First-principles data

| crystal | space group | method | theoretical onset above band gap [eV] | onset of direct absorption at 10 per μm [eV] | direct absorption at 589 nm [per μm] | efficiency of an ideal solar cell 0.5 μm thick by direct absorption [%] |
|---|---|---|---|---|---|---|
| CaRhF6 | #149 | r2SCAN shifted to the HSE06 gap | 0.07 | 3.43 | 0.00 | 5.6 |